compound & symmetry & method & result \\
\hline
LiCaAlN$_{2}$ & P$\bar{1}$ & r2SCAN & bulk modulus B$_{0}$ 118 GPa \\
In$_{8}$Ga$_{16}$AsN$_{23}$ & Pm & HSE06 & magnetization M 0.00 μB per atom \\